4H-SiC, Ta_i, 4H polytype, charge 0, spin 1/2, about C3v symmetry, nucleus: C with 4 Si at 1.79 to 2.00 Å and 1 Ta at 2.20 Å, 2.2 Å from the atom with the most spin, mean of 3 alike; HSE06; principal ¹³C hyperfine value (smallest in size) -0.13 MHz; principal ¹³C hyperfine value (middle in size) -0.27 MHz; principal ¹³C hyperfine value (largest in size) 12.9 MHz; core-polarization part of the isotropic ¹³C hyperfine coupling -4.62 MHz